Simulation summary

| crystal | symmetry | method | calculated least direct gap [eV] |
|---|---|---|---|
| CdZn2S3 | Cc, no. 9 | HSE06 | 2.82 |
| Tl2BiInSe4 | R-3m, no. 166 | HSE06 | 0.68 |